DFT results

The 193Ir Mössbauer spectrum of Sc6IrSe2 (scandium iridium selenide) [P-62m] was studied in r2SCAN, where its isomer shift against Ir metal (Ir) equals 2.71 mm/s.
The 193Ir Mössbauer spectrum of Pa2MgIr2 [P4/mbm] was studied in r2SCAN, where its isomer shift against Ir metal (Ir) equals 2.98 mm/s.
The 193Ir Mössbauer spectrum of intermetallic La4Ir2Pt [I-42d] was studied in r2SCAN, where its isomer shift against Ir metal (Ir) equals 2.94 mm/s.
The 193Ir Mössbauer spectrum of intermetallic Mg2IrPt9 [P4/mmm] was studied in r2SCAN, where its isomer shift against Ir metal (Ir) equals -0.81 mm/s.
Within r2SCAN, the 193Ir Mössbauer spectrum of intermetallic Zr2Ti3Ir [R-3m] is found to have an isomer shift against Ir metal (Ir) of 2.41 mm/s.
Within r2SCAN, the 193Ir Mössbauer spectrum of IrPdSi (iridium palladium silicide) [Pnma] is found to have an isomer shift against Ir metal (Ir) of -0.38 mm/s.
The 193Ir Mössbauer spectrum of intermetallic CaScIr [P4/nmm] was studied in r2SCAN, where its isomer shift against Ir metal (Ir) equals 2.64 mm/s.
Within r2SCAN, the 193Ir Mössbauer spectrum of Ca2Ir2Ge (calcium iridium germanide) [C2/c] is found to have an isomer shift against Ir metal (Ir) of 1.39 mm/s.